Calculated properties

When As vacancy close to the In0.5Ga0.5As(110)/Al2O3 interface (distance into In0.5Ga0.5As from interface 2 of 9.1 Å, interface 2 being the lower (110) face of In0.5Ga0.5As against Al2O3, neighbours 2 Ga + 2 In) is calculated with HISS (remark: one site in one model; a metastable level in HSE06; the same calculation in HSE06 missed its lab check), the transition level above valence band of In0.5Ga0.5As (+3/+2) is 0.18 eV.